Simulation summary

| compound | space group | theory | remark | energy of mixing from TaAsSe and NbAsSe in the Immm structure [meV/atom] |
|---|---|---|---|---|
| Ta3NbAs4Se4 | C2 | PBEsol | doubtful: the cell and its end members may not have kept one structure | -1.365 |
| TaNb3As4Se4 | C2 | AM05 | doubtful: it includes the strain energy of another functional's geometry | -1.268 |